Computed values

Q: What does PBEsol ΔSCF on r2SCAN geometries give for a C<sub>Al</sub>-C<sub>Al</sub> pair in alpha-Al<sub>2</sub>O<sub>3</sub> (R-3c) (charge -2, atom: C with 1 C at 1.31 Å and 2 O at 1.32 to 1.42 Å, part of the defect) (remark: such values missed their lab check; less sure, as charge may have moved towards the hole)?
A: The C 1s core-level binding energy shift relative to substitutional C on the Al site in charge state +1 is -5.25 eV.

Task: estimate the r2SCAN+rVV10 result for interstitial tungsten embedded within a suspended 2H-phase WS<sub>2</sub> monolayer subjected to 2% equibiaxial tension (remark: the same atoms are lower as another defect; such values missed their lab check).
Answer: charge-state transition level (+/0) referenced to the VBM -0.01 eV, charge-state transition level (+/0) under the CBM 1.48 eV and charge-state transition energy E(+1/0) on the absolute vacuum scale -5.82 eV

Q: What does rev-vdW-DF2 give for F in place of one Mo atom in the top plane of the Mo(100) surface (F relaxes off the site) (remark: metastable, as the impurity lies lower away from the site)?
A: The height of the fluorine atom over the uppermost atoms of the pristine surface is 0.34 Å, the off-center displacement of F is 1.50 Å, the nearest F–Mo separation is 2.13 Å, the net Bader charge of F is -0.74 e and the max. host atom displacement is 0.35 Å.

Task: estimate the HSE06+rVV10 on r2SCAN+rVV10 geometries result for Mo/1T-HfSe<sub>2</sub> monolayer with one upper-face Se monovacancy (one Mo atom, no substrate) (remark: not checked against measurements).
Answer: ΔE‡ for downward passage through the sheet, relative to the landing site on the upper face 1.66 eV and energy barrier for penetration through the sheet from below, measured from the landing site 1.91 eV

Q: What does r2SCAN molecular dynamics give for the recoil ejection of Si(OH)2 from the surface of α-quartz SiO2(0001) with 9.7 geminal silanols per nm² (one run with Si(OH)<sub>2</sub> recoiling as a unit at an initial 17.04 eV along the outward normal, bound to the surface by 2 Si–O bonds, its Si starting 1.00 Å below the uppermost atom, 1.44 nm² supercell at 0 K) (remark: may be off, as the trajectory didn't conserve energy well)?
A: The Δz(Si(OH)<sub>2</sub>, t = 183.05 fs) is 3.51 Å, the Δz(Si(OH)<sub>2</sub>, t = 254.7 fs) is 4.00 Å and the Δz(Si(OH)<sub>2</sub>, t = 310.47 fs) is 4.51 Å.

Task: estimate the DFT-r2SCAN result for a V<sub>Ga</sub>-Be<sub>Ga</sub> pair in β-Ga<sub>2</sub>O<sub>3</sub> (most stable configuration on the diffusion path) (remark: the pair may not be bound; a rival form or path lies close; an unsure charge correction; not checked against measurements).
Answer: charge-state -4 relaxation volume, Fermi level pinned to the valence band edge -1.6 Å^3 and relaxation volume at charge -4, Fermi level at the bottom of the conduction band -30.4 Å^3

Q: What does ωB97M-V//ωB97X-D3(BJ) give for gaseous MoCpCl(CO)2 (name: dicarbonylchloro(cyclopentadienyl)molybdenum)?
A: The Mo 4d AO contribution to the excess-electron MO (optimized anion) is 62 %, the C 2p AO contribution to the excess-electron MO (optimized anion) is 17 %, the Cl 3p AO contribution to the excess-electron MO (optimized anion) is 9 %, the O 2p AO contribution to the excess-electron MO (optimized anion) is 7 % and the RMS radius of the excess-electron orbital in the relaxed anion is 1.8 Å.

Q: What does HSE06 on r2SCAN geometries give for a Zn atom (bonded to 4 O; 3.79 Å from the defect) at interstitial H (charge -1; as H on metal; nearest metals Ga at 1.5 Å, Ga at 1.9 Å, Ga at 3.1 Å, Ga at 3.6 Å and In at 3.8 Å) in amorphous mixed oxide of indium, gallium and zinc in the atomic proportions 2:3:1 (remark: such values missed their lab check; a learned potential made the glass; usually not the lowest form at this charge; includes a lasting rearrangement of the glass)?
A: The ⁶⁷Zn quadrupole coupling C_Q (eQV_zz/h) is 12.3 MHz.

Task: estimate the r2SCAN+rVV10 result for a free-standing (110) film of 6 cation layers cut from tetragonal (P42/nmc) Hf0.5Zr0.5O2 (indexed on a 3.6 × 3.6 × 5.2 Å cell, Hf and Zr in alternate planes, with 3 H2O taken up on each face per 26 Å² cell) (remark: not checked against measurements; some molecules are loosely bound and turn easily; sensitive to the arrangement of H; the k-mesh can miss a band edge).
Answer: χ (from bulk CBM, face with higher E<sub>vac</sub>) 1.56 eV and bulk-referenced electron affinity (lower-vacuum-level side) 1.24 eV

Task: estimate the r2SCAN+rVV10 result for tetragonal P42/nmc HfO<sub>2</sub> with Ba substituting 3.12% of the cation sites and charge-compensating vacancies on 1.56% of the O sites (Hf<sub>31</sub>BaO<sub>63</sub> SQS supercell, one configuration, matched to the polar phase's (001) plane at 0% biaxial strain, own lowest-energy orientation) (remark: the tetragonal cell is distorted, and is tetragonal only on average).
Answer: mean Born effective charge on Ba atoms 2.81 e, mean Born effective charge on Hf atoms 5.21 e and mean Born effective charge on O atoms -2.61 e

Task: estimate the r2SCAN+rVV10 result for the reaction Si-O + HBr → Si-Br + H-O of one molecule with one Si-O bond in organosilicate glass (SiCOH) with one methyl group to each Si (modelled as Si22C22O33H66) (at one 1.63 Å bond picked as typical, with the attacked Si bonded to 3 O and 1 C, and the leaving O to 2 Si at an angle of 133° to the bond) (remark: barely checked against measurements; the glass is a bond-switching model; probably about 0.2 eV too low, to judge by coupled cluster on molecules).
Answer: barrier height ΔE‡ relative to the infinitely separated molecule and glass 1.21 eV and barrier height from the molecule's lowest-energy configuration adjacent to the bond 1.18 eV

Q: What does r2SCAN+rVV10 give for P42/nmc tetragonal ZrO<sub>2</sub> containing 6.25% cerium on the metal sites (Zr<sub>30</sub>Ce<sub>2</sub>O<sub>64</sub> SQS supercell, one configuration, matched to the polar phase's (111) plane at +2% biaxial strain, own lowest-energy orientation) (remark: not checked against measurements; the tetragonal cell is distorted, and is tetragonal only on average)?
A: The shortest lattice parameter of the pseudocubic cell is 5.135 Å, the intermediate pseudocubic lattice constant is 5.137 Å and the longest pseudocubic lattice constant is 5.277 Å.

Q: What does DFT-HSE06 give for interstitial Ni in wurtzite AlN (P63mc) (charge +2, 2 unpaired electrons)?
A: The on-site force constant of Ni along the softest direction is 14.1 eV/Å², the on-site force constant of Ni along the intermediate principal axis is 21.5 eV/Å² and the on-site force constant of Ni along the stiffest direction is 21.5 eV/Å².

Q: What does harmonic transition-state theory on optB88-vdW//rev-vdW-DF2 give for the reaction Ta((CH3)3CN)(N(CH3)2)2(NH2)* → Ta((CH3)3CN)(N(CH3)2)2(NH)* + H* on N-terminated ε-TaN(10-11) (remark: the same calculation in rev-vdW-DF2 missed its lab check on barriers)?
A: The log₁₀ of the forward rate constant k<sub>f</sub> (s⁻¹) at 200 °C is 8.4, the log₁₀ of the forward rate constant k<sub>f</sub> (s⁻¹) at 300 °C is 9.6, the log₁₀ of the forward rate constant k<sub>f</sub> (s⁻¹) at 400 °C is 10.4 and the log10 of the reverse reaction rate per site in s⁻¹ at unit coverages and 300 °C is -3.9.

Task: estimate the rev-vdW-DF2 result for one In atom on free-standing pristine monolayer 1H-TaS2 (where it lands) (remark: the same calculation in r2SCAN+rVV10 missed its lab check).
Answer: magnitude of z relative to the sheet midplane 3.73 Å

Q: What does DFT-r2SCAN give for the point defect Ar<sub>i</sub> in polar orthorhombic ZrO<sub>2</sub>?
A: The Bader charge on Ar for defect charge state q = +4 is -0.02 e, the Bader charge on Ar for defect charge state q = 0 is -0.04 e and the Bader charge on Ar for defect charge state q = -1 is -0.05 e.

Q: What does RPBE//r2SCAN+rVV10 give for the reaction SiH3* → SiH2* + H* (decomposition of an adsorbed fragment; the group's H moves to a surface Si atom that is three or more bonds from its site, and its Si atom bonds to a surface Si atom that is bonded to its site) at the two atoms of one dimer (Si-SiH3 and Si-H) on otherwise clean Si(001)-2×1, with one C atom in the nearest like top site that isn't bonded to the site (2.36 nm² cell) (remark: not checked against measurements; a bare dimer is flat rather than buckled in some state; its electronic state is in doubt; other bonds change too; the product isn't quite the equation's)?
A: The reaction energy (ΔE<sub>rxn</sub>) is 1.08 eV.

Q: What does HSE06 on r2SCAN geometries give for a Ga atom (neighbours O at 1.84, 1.87 and 1.96 Å; nearest metal Ga at 3.03 Å; 1.75 Å from the defect) with the most spin in its sphere at an O vacancy (charge +1; the missing O was bonded to 2 Ga and 1 Zn; nearest metals Ga at 1.8 Å, Zn at 2.1 Å, Ga at 2.7 Å, Zn at 3.1 Å and Zn at 3.6 Å) in amorphous InGaZnO4 of low density (5.24 g/cm³) (remark: not checked against measurements; a learned potential made the glass; this method's Ga and In couplings were 30 to 70% too small in two measured radicals; the isotropic part lacks core polarization; this form is never the stable one in HSE06)?
A: The ⁶⁹Ga Fermi-contact hyperfine constant is 2788 MHz, the ⁶⁹Ga principal HFCC (smallest in magnitude) is 2709 MHz, the intermediate-magnitude ⁶⁹Ga A-tensor principal component is 2710 MHz and the gallium-69 principal hyperfine parameter A of largest magnitude is 2946 MHz.

Task: estimate the PW6B95-D3(BJ)//ωB97X-D3(BJ) result for the gas-phase formation of Rh(C₂H₅)Cl₂ and Al(C₂H₅)₂Cl from RhCl₃ and Al(C₂H₅)₃ via ligand exchange (remark: not checked against measurements; a ground state's spin is unsure).
Answer: H(TS) − ΣH(isolated starting reactants) at 298 K for step 2 of 2 on the singlet path -246.0 kJ mol⁻¹

Q: What does ωB97M-V//ωB97X-D3(BJ) give for the SnH(NH<sub>2</sub>)⁻ + NH<sub>2</sub> dissociation channel of gas-phase SnH(NH<sub>2</sub>)<sub>2</sub>⁻ (remark: not checked against measurements)?
A: The 0 K dissociation energy is 2.94 eV.

Task: estimate the CCSD(T)//ωB97X-D3(BJ) result for the gas-phase dissociation SiBr4 → SiBr3 + Br (remark: not checked against measurements).
Answer: 0 K bond dissociation energy 3.75 eV

Task: estimate the binary-encounter-Bethe (BEB) theory on Hartree-Fock orbitals with an ωB97M-V threshold result for gaseous ZrCl(OMe)2 (name: chlorodimethoxozirconium) (remark: not checked against measurements; Hartree-Fock's electronic state may differ from DFT's).
Answer: electron-impact total ionization cross section (TICS) at 8 eV 0.240 Å², electron-impact total ionization cross section (TICS) at 10 eV 0.593 Å², electron-impact total ionization cross section (TICS) at 12 eV 0.892 Å², electron-impact total ionization cross section (TICS) at 15 eV 2.56 Å², electron-impact total ionization cross section (TICS) at 20 eV 5.76 Å² and electron-impact total ionization cross section (TICS) at 30 eV 10.6 Å²

Task: estimate the BEEF-vdW on rescaled rev-vdW-DF2 geometries result for arsenic incorporated at one Si lattice site 5.1 Å beneath the PtSi(011) surface (Si-terminated) (unit cell with b < a < c) (remark: the same calculation in rev-vdW-DF2 missed its lab check on pure metals).
Answer: formation energy of substitutional As at the Si site relative to AsH<sub>3</sub>(g) − 3/2 H<sub>2</sub>(g) and Si(s) 0.39 eV

Task: estimate the PBE0-D3(BJ) on r2SCAN+rVV10 geometries result for the reaction Si-N + NH3 → Si-NH2 + H-N of one molecule with one Si-N bond in hydrogenated amorphous silicon nitride (SiN:H) with 20% H (modelled as Si44N62H26) (at one 1.78 Å bond picked for a low transition state, with the attacked Si bonded to 1 H and 3 N, and the leaving N to 3 Si at angles of 107° and 120° to the bond) (remark: barely checked against measurements; the glass is a bond-switching model; probably about 0.2 eV too low, to judge by coupled cluster on molecules).
Answer: barrier height ΔE‡ relative to the infinitely separated molecule and glass 0.37 eV and barrier height from the molecule's lowest-energy configuration adjacent to the bond 0.12 eV

Q: What does ωB97M-V//r2SCAN+rVV10 give for the reaction N-H* + Si2Cl6 → N-SiCl3* + SiHCl3 on amorphous Si<sub>3</sub>N<sub>4</sub> with 4.3×10¹⁴ cm⁻² NH<sub>2</sub> and 4.3×10¹⁴ cm⁻² NH (surface cell area 1.16 nm²) (remark: r2SCAN+rVV10 missed its lab check on barriers; a higher saddle may lie on the way; its edge-sharing tetrahedra may be unusually reactive; one patch of a glass that a learned potential made; the slab has a lower form)?
A: The transition-state level, with the zero of energy at the separated reactants is -0.56 eV.

Q: What does rev-vdW-DF2 give for SiCl3OC(CH3)(CHC(CH3)(O)) adsorbed on Ru/Si-terminated CsCl-type RuSi(110) (remark: a lower, chelated state may have been missed)?
A: The shortest interfacial O–Si bond, adsorbate O to surface Si is 1.75 Å, the shortest interfacial C–Ru bond, adsorbate C to surface Ru is 2.20 Å, the longest C–C bond in the adsorbed species is 1.53 Å, the maximum C–O bond distance in the adsorbate is 1.47 Å, the r(O–Si) within the adsorbate is 1.62 Å and the maximum Si–Cl bond distance in the adsorbate is 2.05 Å.

Task: estimate the rev-vdW-DF2 result for P adsorbed on the Al-terminated γ-TiAl(110) surface (remark: this method missed its lab check).
Answer: formation energy relative to PH<sub>3</sub>(g) and H<sub>2</sub>(g) -1.51 eV

Task: estimate the PW6B95-D3(BJ)//ωB97X-D3(BJ) result for the gas-phase reaction CoCp2 + Si(NH2)4 → Co(NHSi(NH2)3)Cp + CpH (second reactant: a molecular model of an amino group; surface modeled: silicon nitride) (remark: not checked against measurements; another of the model's groups binds in the highest saddle, which may lie too low).
Answer: enthalpy of activation at 298 K relative to the separated reactants on the quartet path 95.6 kJ mol⁻¹

Q: What does rev-vdW-DF2 give for the reaction Ta(C2H5)Cl4* → Ta(C2H4)Cl4* + H* on Al-terminated Al3Ta(110) (remark: this method missed its lab check; the barrier may be too low, as DFT didn't follow the whole path)?
A: The forward barrier E<sub>a</sub>,fwd, referenced to the adsorbed reactant is 0.61 eV.

Q: What does PBE0-D3(BJ)//ωB97X-D3(BJ) give for the gas-phase reaction Hf(N(CH3)2)4 + cyclo[NHSiH2NHSiH2] → Hf(cyclo[NSiH2NHSiH2])(N(CH3)2)3 + HN(CH3)2 (second reactant: a molecular model of a silazane ring of two Si; surface modeled: silicon nitride) (remark: not checked against measurements; a structure keeps a stray imaginary mode)?
A: The enthalpy of the singlet transition state relative to the separated reactants at 298 K is -16.7 kJ mol⁻¹.

Task: estimate the DFT-PBEsol result for layered hexagonal ZnO alloyed with Be (4.17% of the cation sublattice), flat layers imposed (fully relaxed Zn<sub>46</sub>Be<sub>2</sub>O<sub>48</sub> supercell, one special quasi-random structure) (remark: not checked against measurements).
Answer: relative energy with respect to the wurtzite phase 139.2 meV per formula unit

Task: estimate the ωB97M-V//ωB97X-D3(BJ) result for gaseous SbO (name: antimony monoxide).
Answer: Sb 5p AO contribution to the excess-electron MO (optimized anion) 75 %, O 2p AO contribution to the excess-electron MO (optimized anion) 22 % and RMS radius of the excess-electron orbital in the relaxed anion 1.9 Å